{"compound": "V6MoGe2", "space_group": "C2/m", "method": "r²SCAN", "C11 [GPa]": 317, "C12 [GPa]": 138, "C13 [GPa]": 162, "C22 [GPa]": 296, "C23 [GPa]": 151, "C33 [GPa]": 296}
{"compound": "thallium gadolinium telluride (Tl9GdTe6)", "space_group": "I4/m", "method": "r2SCAN+rVV10", "C11 [GPa]": 53.6, "C12 [GPa]": 21.1, "C13 [GPa]": 20.4, "C33 [GPa]": 44.2, "C44 [GPa]": 17.2, "C66 [GPa]": 16.1}
{"compound": "Nb6VAu intermetallic", "space_group": "Cmmm", "method": "r²SCAN", "C44 [GPa]": 66.8, "C55 [GPa]": 29.5, "C66 [GPa]": 51.6}
{"compound": "nickel cobalt telluride (NiCo3Te8)", "space_group": "R-3m", "method": "r2SCAN+rVV10", "C11 [GPa]": 106, "C12 [GPa]": 40.5, "C13 [GPa]": 20.0, "C33 [GPa]": 58.5, "C44 [GPa]": 4.0, "C14 [GPa]": -2.2}
{"compound": "potassium sodium ruthenium oxide (K3NaRu2O8)", "space_group": "C2/c", "method": "r²SCAN", "C46 [GPa]": -3.2}
{"compound": "BaBAsS4", "space_group": "Pnma", "method": "r2SCAN+rVV10", "C44 [GPa]": 9.5, "C55 [GPa]": 12.0, "C66 [GPa]": 4.8}
{"compound": "Pd4La2GeP3", "space_group": "P-4m2", "method": "r²SCAN", "C11 [GPa]": 179, "C12 [GPa]": 91.9, "C13 [GPa]": 107, "C33 [GPa]": 179, "C44 [GPa]": 51.7, "C66 [GPa]": 40.8}
{"compound": "yttrium manganese nickel germanide (YMnNiGe2)", "space_group": "I-4m2", "method": "r²SCAN", "C11 [GPa]": 190, "C12 [GPa]": 60.2, "C13 [GPa]": 79.2, "C33 [GPa]": 183, "C44 [GPa]": 58.9, "C66 [GPa]": 52.7}
{"compound": "Co2NiPt intermetallic", "space_group": "P4/mmm", "method": "r²SCAN", "C11 [GPa]": 290, "C12 [GPa]": 231, "C13 [GPa]": 159, "C33 [GPa]": 342, "C44 [GPa]": 135, "C66 [GPa]": 178}
{"compound": "Ca2Cr3O8", "space_group": "P-1", "method": "r2SCAN+U", "C44 [GPa]": 36.4, "C55 [GPa]": 61.6, "C66 [GPa]": 66.2, "C14 [GPa]": 1.2, "C15 [GPa]": 5.3, "C16 [GPa]": -9.1}
{"compound": "tin tantalum telluride (SnTa2Te4)", "space_group": "P21/c", "method": "r2SCAN+rVV10", "C44 [GPa]": 12.3, "C55 [GPa]": 5.9, "C66 [GPa]": 56.4, "C15 [GPa]": -1.6, "C25 [GPa]": 2.6, "C35 [GPa]": 0.0}
{"compound": "La4Sn2Sb", "space_group": "I-42d", "method": "r²SCAN", "C11 [GPa]": 98.5, "C12 [GPa]": 29.4, "C13 [GPa]": 27.7, "C33 [GPa]": 96.1, "C44 [GPa]": 22.8, "C66 [GPa]": 23.6}
{"compound": "ytterbium cobalt carbide (YbCoC2)", "space_group": "Amm2", "method": "r²SCAN", "C44 [GPa]": 131, "C55 [GPa]": 80.0, "C66 [GPa]": 81.7}
{"compound": "Cu5Zn2Ga intermetallic", "space_group": "I4/mmm", "method": "r²SCAN", "C11 [GPa]": 177, "C12 [GPa]": 111, "C13 [GPa]": 136, "C33 [GPa]": 154, "C44 [GPa]": 89.5, "C66 [GPa]": 67.8}
{"compound": "SrIrAl", "space_group": "P4/nmm", "method": "r²SCAN", "C11 [GPa]": 121, "C12 [GPa]": 35.7, "C13 [GPa]": 43.7, "C33 [GPa]": 54.4, "C44 [GPa]": 35.9, "C66 [GPa]": 23.5}
{"compound": "SrPd2Al9 intermetallic", "space_group": "I41/amd", "method": "r²SCAN", "C11 [GPa]": 139, "C12 [GPa]": 78.9, "C13 [GPa]": 72.5, "C33 [GPa]": 113, "C44 [GPa]": 30.1, "C66 [GPa]": 67.4}
{"compound": "C14H12ClN5", "space_group": "P-1", "method": "r2SCAN+rVV10", "C11 [GPa]": 23.7, "C12 [GPa]": 9.2, "C13 [GPa]": 7.7, "C22 [GPa]": 28.0, "C23 [GPa]": 9.5, "C33 [GPa]": 24.6}
{"compound": "barium gadolinium chloride (Ba2GdCl7)", "space_group": "P21/c", "method": "r2SCAN+rVV10", "C11 [GPa]": 44.6, "C12 [GPa]": 26.3, "C13 [GPa]": 22.9, "C22 [GPa]": 63.3, "C23 [GPa]": 32.3, "C33 [GPa]": 62.1}
{"compound": "terbium rhodium carbide (Tb8Rh5C12)", "space_group": "C2/m", "method": "r²SCAN", "C44 [GPa]": 60.2, "C55 [GPa]": 77.0, "C66 [GPa]": 53.2, "C15 [GPa]": -27.9, "C25 [GPa]": 8.5, "C35 [GPa]": -33.0}
{"compound": "TaPd2 intermetallic", "space_group": "Immm", "method": "r²SCAN", "C11 [GPa]": 288, "C12 [GPa]": 226, "C13 [GPa]": 132, "C22 [GPa]": 299, "C23 [GPa]": 189, "C33 [GPa]": 359}
{"compound": "RbNa2Mn3(P2O7)2Cl", "space_group": "C2/c", "method": "r2SCAN+U", "C44 [GPa]": 35.4, "C55 [GPa]": 48.1, "C66 [GPa]": 29.2, "C15 [GPa]": -21.9, "C25 [GPa]": -9.7, "C35 [GPa]": -15.8}
{"compound": "MoO3", "space_group": "Pc", "method": "r2SCAN+rVV10", "C46 [GPa]": 7.4}
{"compound": "Ta2V2Mo3", "space_group": "C2/m", "method": "r²SCAN", "C11 [GPa]": 294, "C12 [GPa]": 210, "C13 [GPa]": 173, "C22 [GPa]": 314, "C23 [GPa]": 167, "C33 [GPa]": 336}
{"compound": "CuIrF6", "space_group": "C2/c", "method": "r²SCAN", "C46 [GPa]": 6.1}